* Ag2Ca2Te2ICl (No. 12): rev-vdW-DF2 (remark: doubtful: the cell and its end members may not have kept one structure) mixing enthalpy with respect to R-3m CaAgTeI and R-3m CaAgTeCl 9.172 meV per atom
* NiS2, (100) film, about 9 Å thick: DFT (PBEsol) unit cell dimension a 3.477 angstrom, lattice constant b 5.496 angstrom, mean distance to the closest neighbouring atom 2.125 angstrom, thickness between the outermost atoms 8.345 angstrom
* ZrHf3S5Te3 (No. 156), Bi substituting for Te (site 3 of 3), 1/12 substitution: rVV10 density of states within about 0.4 eV of the Fermi energy 0.275 states/eV per atom
* Sn2Si5GeC2 (No. 8): PET-OMAD-S (machine-learned potential) (remark: doubtful: the cell and its end members may not have kept one structure) mixing enthalpy with respect to Cm SnSi3C and Cm SnGe3C -38.35 meV per atom
* CoNb2Si2 (No. 12), (0 1 0) surface, 5.5 Å thick: MACE-MPA-0 (machine-learned potential) γ_surf 2.53 J m⁻²
* NiTi3S6 (No. 148), (11-20) surface, 5.8 Å thick: DFT (r2SCAN) electron affinity 5.13 eV
* Sc4Rh2NiGa (R-3m), Hf substituting for Sc (next to 1 Ga, 3 Ni, 4 Rh and 6 Sc), 1 in 16: DFT (PBEsol) density of states within about 0.4 eV of the Fermi energy 0.613 states/eV per atom
* In6Ga2As7Sb (Cm), Mg substituting for In (site 2 of 6), 1 in 18: r2SCAN+rVV10+SOC (remark: doubtful: it includes the strain energy of another functional's geometry) substitutional energy -0.05 eV
* Al5P3AsSb (No. 160), (11-20) surface, 4.0 Å thick: mTASK electron affinity 2.90 eV
* rhombohedral Ni3C, Pd substituting for Ni, 1/24 substitution: MACE-MPA-0 (machine-learned potential) substitutional energy 0.64 eV
* Al4CuNi2Pt (No. 47), neutral antisite Cu on the Ni sublattice (site 2 of 2), 32-atom supercell, referenced to the pure elements: PET-OMat-S (machine-learned potential) formation enthalpy 0.93 eV
* NbIr (P4/mmm), Sb substituting for Ir, 1 in 16: MACE-MPA-0 (machine-learned potential) substitutional energy 1.43 eV
* Zr5C4N (No. 71): r2SCAN+D3(BJ)-ATM average volume per atom 12.8 Å³ per atom
* W7Ta (No. 115), neutral W monovacancy (site 3 of 3), 32 atoms per supercell: hybrid DFT (HSE06) density of states within about 0.4 eV of the Fermi energy 0.454 states/eV per atom
* Hg2NaRbBr6 (No. 148), Ag substituting for Hg, 1/8 substitution: PBEsol+D3(BJ) net spin magnetization integrated over the cell 0.998 μ_B, largest single-site spin moment (m_max) 0.273 μ_B
* SnSrRb2Te4 (No. 121): DFT (r2SCAN) average volume per atom 39.8 Å³ per atom
* CoTa5 (No. 12), (1 0 0) surface, 19.2 Å thick: hybrid DFT (HSE06) work function Φ 4.04 eV
* Mg2InN (R-3m), neutral Mg-on-In antisite, 28-atom cell, from the pure elements: DFT (PBEsol) formation enthalpy 0.14 eV
* MnBaP2Se8 (No. 147), Si substituting for P, 1/6 substitution: PBEsol+DMFT maximum dynamically screened moment of a d shell in the paramagnetic state 3.512 μ_B, highest instantaneous on-site magnetic moment of the d electrons 3.712 μ_B
* Na3BrI2 (Immm), (001) surface, 13.3 Å film: DFT (r2SCAN) ionization potential (IP) 6.02 eV
* NbTa2O6 (No. 136): DFT (PBEsol) bulk elastic modulus 256 GPa
* W6Mo (Fmmm), (100) surface, 7.9 Å film: DFT-LDA density of states within about 0.2 eV of the Fermi energy 0.864 states/eV per atom
* AuCrSe4 (No. 10), Ta substituting for Cr, 1/4 substitution: SevenNet-l3i5 (machine-learned potential) substitutional energy -0.53 eV
* beta-ThNa2F6, (10-10) surface, 10.4 Å thick: OFR2 computed Eg 6.56 eV
* ZrAg2Cl6 (No. 148): DFT (r2SCAN) (remark: doubtful) hole effective mass (harmonic mean over directions) 2.186 m0
* Cu4Zn3Al2 (P-3m1), (10-10) surface, 3.6 Å film: hybrid DFT (HSE06) work function Φ 3.76 eV
* L12 Ir3Ti (No. 221): WC density of states within about 0.4 eV of the Fermi energy 0.739 states/eV per atom
* Pd2Se3 (No. 60), (0 1 0) surface, 9.8 Å thick: DFT (PBEsol) density of states within about 0.2 eV of the Fermi energy 0.613 states/eV per atom
* Sc2BaAs2 (No. 139): PET-OMat-S (machine-learned potential) polycrystalline shear modulus in the Voigt-Reuss-Hill approximation 20.03 GPa, Young's modulus E in the Hill approximation 51.28 GPa, c11 73.77 GPa, c12 23.56 GPa, c13 23.08 GPa, c33 63.55 GPa
* AlRuTi4N2 (No. 187), (11-20) surface, 5.9 Å thick: DFT (r2SCAN) density of states within about 0.2 eV of the Fermi energy 0.595 states/eV per atom
* Al6NiRu5 (No. 123), Mn substituting for Ru (site 3 of 3), 1/20 substitution: DFT-LDA density of states within about 0.4 eV of the Fermi energy 0.627 states/eV per atom, spin polarisation in the vicinity of the Fermi level -4.86 %, net spin magnetization integrated over the cell 3.075 μ_B, largest single-site spin moment (m_max) 2.590 μ_B
* Al7Pd2Y3 (No. 166), In substituting for Pd, 1/8 substitution: SG4 density of states within about 0.4 eV of the Fermi energy 0.459 states/eV per atom